DFT-HSE06 run on Al5Y (space group #123) (remark: without LO-TO splitting) finished: ω_max(Γ) = 341 cm^-1
DFT-r2SCAN run on Y7InO12 (space group #6) (remark: without LO-TO splitting) finished: ω_max(Γ) = 601 cm^-1